Computed values

Task: estimate the r²SCAN+rVV10 result for wurtzite BeO with Mg on 50% of the cation sites (stress-free, one quasi-random Be24Mg24O48 cell) (remark: not checked against measurements).
Answer: ε⊥(0) relative to c at fixed strain 7.46, κ33 (static, fixed strain) 9.89, ε∞,⊥ 2.90 and ε∞,∥ 2.94

Q: What does DFT (LDA) give for wurtzite-phase AlN ((0001)-oriented film, +1% biaxial strain) (remark: not checked against measurements)?
A: The ε⊥(0) relative to c at fixed strain is 8.21 and the κ33 (static, fixed strain) is 9.75.

Q: What does DFT (LDA) give for Sr-Hf co-doped wurtzite AlN with 25% Sr and 25% Hf on the cation sites (fully relaxed, single Al24Sr12Hf12N48 SQS)?
A: The ε⊥(0) relative to c at fixed strain is 12.63 and the κ33 (static, fixed strain) is 15.63.

Q: What does DFT-PBEsol give for wurtzite AlN with Ga on 12.5% of the cation sites and La on 12.5% of the cation sites (stress-free, one quasi-random Al36Ga6La6N48 cell)?
A: The ε⊥(0) relative to c at fixed strain is 11.49 and the κ33 (static, fixed strain) is 13.61.